Simulation summary

A (001) slab of NaCl-type thorium monoantimonide (9.4 Å thin film) was studied in r2SCAN+rVV10, where its N(E) within ~0.2 eV of E_F equals 0.569 states/eV per atom.
A (001) slab of scandium gallium nitride (Sc2GaN3) [#139] (13.2 Å thin film) was studied in DFT (r2SCAN) (remark: doubtful: it includes the strain energy of another functional's geometry), where its E_surf equals 1.07 J/m².
Within LDA+SOC, SnSiGe2 [#115] is found to have a N(E) within ~0.4 eV of E_F of 0.063 states/eV per atom.
A (11-20) slab of scandium tantalum niobium nitride (Sc2TaNbN4) [#187] (6.2 Å thin film) was studied in DFT-PBE, where its E_surf equals 2.72 J/m².
A (100) slab of IrSbTe [#29] (9.6 Å thin film) was studied in DFT (r2SCAN), where its valence band maximum below the vacuum level equals 4.86 eV.
An atomically thin sheet of palladium diarsenide [#139] (thickness of 3 layers) was studied in DFT (LDA), where its work function equals 4.82 eV.
Within DFT (LDA), the (001) surface of rock-salt CdS [Fm-3m] (13.5 Å film) is found to have an E_surf of 0.48 J/m².
Within DFT-PBE, a (001) film of CdO (about 7 Å thick) (remark: doubtful) is found to have a N(E) within ~0.2 eV of E_F of 0.061 states/eV per atom.
Within DFT-PBE, a P-on-C substitution (P_C) (site 5 of 6) in TaSiC2 [#156] (site fraction 1/18) (remark: doubtful: it includes the strain energy of another functional's geometry) is found to have a substitution energy of 0.32 eV.
An atomically thin sheet of SnGeS2Se2 [#10] (thickness of 2 layers) was studied in PBE+D3(BJ), where its EA equals 5.51 eV.
A neutral Ge-on-Si antisite (Ge_Si) (site 5 of 5) in GeSi5N8 [#6] (vs. pure elements, 28 atoms/cell) was studied in DFT (r2SCAN) (remark: doubtful: it includes the strain energy of another functional's geometry), where its defect formation enthalpy ΔH_f equals 2.79 eV.
Within DFT-PBE, a film, in (100) orientation, of tungsten(IV) oxide (~10 Å thick, outermost O replaced by S) is found to have a work function of 4.76 eV.